DFT results

Formula, Symmetry, System, Method, Remark, Result
monoclinic ZnMgO2, "Pm, #6", -1% (001) biaxial strain, PET-OMat-S (machine-learned potential), -, volume per atom 9.8 A^3/atom
trigonal Al2InN3, "P3m1, #156", -, PBEsol, -, volume per atom 12.1 A^3/atom
tetragonal Mo2P, "I4_1/amd, #141", -, PBE, -, formation enthalpy 0.17 eV atom⁻¹
trigonal AlGaSb2, "P3m1, #156", +2% (11-20) biaxial strain, MACE-MPA-0 (machine-learned potential), -, wavenumber of the lowest-lying optical phonon at the Brillouin zone centre (negative if imaginary) 51.38 1/cm
rhombohedral ZnPb3S4, "R-3m, #166", pressure: 6 GPa, PBE+D3(BJ), -, volume per atom 21.6 A^3/atom
ScBiSnTe4, -, nanosheet, PBE, doubtful, conduction band minimum below the vacuum level 3.78 eV
cubic Ti2PbBaO6, "Fm-3m, #225", -, PBE, -, νH 0.254; vL (polycrystal) 6.551 km/s; isotropic aggregate VS 3.763 km/s; Debye temperature derived from elastic moduli 531.8 K
tetragonal Al4Ba, "I4/mmm, #139", -, PBE+D3(BJ), -, N(E) within ~0.2 eV of EF 0.254 states/eV per atom